Q: What does r2SCAN meta-GGA give for SrYSi₂ (No. 38)?
A: The V/N is 24.5 A^3/atom.

Task: estimate the r2SCAN meta-GGA result for RuIrS₄ (No. 14).
Answer: Ru 4d PDOS per atom integrated over occupied states 7.0, occupied Ru 4d band center relative to the Fermi level -3.59 eV, Ir 5d PDOS per atom integrated over occupied states 7.5, occupied Ir 5d band center relative to the Fermi level -4.58 eV, S 3p PDOS per atom integrated over occupied states 4.2 and occupied S 3p band center relative to the Fermi level -5.82 eV